Simulation summary

r2SCAN+SOC predicts that substitutional arsenic in Ir (space group No. 139) (1 out of 36) has a mean density of states in a window of roughly ±0.4 eV centred on E_F of 0.922 states/eV per atom.

r2SCAN predicts that a neutral vacant arsenic site in Ta₄InC₂As (space group No. 187) (vs. pure elements, 32 atoms/cell) has a formation energy of 2.2 eV.

BEEF-vdW predicts that cesium at the barium position (12-fold site) in Ba₃SrNb₂O₉ (space group No. 164) (1 out of 9) (remark: doubtful: it includes the strain energy of another functional's geometry) has a substitutional energy of 4.8 eV.

PBEsol+DMFT predicts that Ti3CrPt12 (space group P4/mmm) has a largest lasting magnetic moment of any d shell in the paramagnetic regime of 4.034 μ_B and a highest instantaneous on-site magnetic moment of the d electrons of 4.169 μ_B.

HSE06 gives tantalum at the tungsten position in Nb₅WC₃ (space group No. 156) (1 out of 4) a mean density of states in a window of roughly ±0.4 eV centred on E_F of 0.290 states/eV per atom.

PBEsol gives a neutral vacant silicon site (next to 3 Mo, 5 Si, 1 Ta and 1 W) in Ta₂W₂MoSi₁₀ (space group No. 42) (vs. pure elements, 45 atoms/cell) a formation energy of 3.0 eV.

rVV10 predicts that a two-dimensional crystal of NbMoS₃Se (space group No. 8) (1L nanosheet) has a net magnetic moment μ of 0.0 μ_B/atom.

PET-MAD-S 1.6 (machine-learned potential) gives CaSc₂Pd₂ (space group No. 127) a lowest optical-branch frequency at the BZ center (negative for an imaginary mode) of 65.90 cm⁻¹.

PBEsol+DMFT gives iron at the molybdenum position (site 3 of 3) in WMo₃S₆Te₂ (space group No. 156) (16.7% Fe-doped) a largest lasting magnetic moment of any d shell in the paramagnetic regime of 1.194 μ_B and a highest instantaneous on-site magnetic moment of the d electrons of 2.041 μ_B.

HSE06 predicts that a (110) film of YPd2Sn (about 7 Å thick) has a mean density of states in a window of roughly ±0.2 eV centred on E_F of 0.293 states/eV per atom.

vdW-DF2 gives a neutral vacant germanium site (site 1 of 6) in Sn₄Ge₃ (space group No. 1) (in the tin-rich limit, using a cell of 28 atoms) (remark: doubtful: it includes the strain energy of another functional's geometry) a formation energy of -0.1 eV.

HSE06 gives HfNb2Mo (space group F-43m) a mean density of states in a window of roughly ±0.4 eV centred on E_F of 1.177 states/eV per atom.

HSE06 gives CoPd₄Al₅(110) (space group No. 123) (t_film = 8.5 Å) (remark: doubtful: it includes the strain energy of another functional's geometry) a surface formation energy of 1.4 J/m².

PET-MAD-S 1.6 (machine-learned potential) predicts that selenium at the antimony position (next to 1 Al and 3 In) in InAl₅P₄Sb₂ (space group No. 156) (1 out of 6) has a substitutional energy of -1.2 eV.

HSE06 gives Au₃Sn₃Bi(0001) (space group No. 148) (t_film = 12.1 Å) a vacuum work function of 4.6 eV.

PBEsol predicts that a neutral vacant silver site (2-fold site) in Ag₃SbF₁₂ (space group No. 2) (32-atom simulation cell) has a net spin magnetisation per cell of 1 μ_B and a highest spin magnetic moment among all atomic sites of 0.445 μ_B.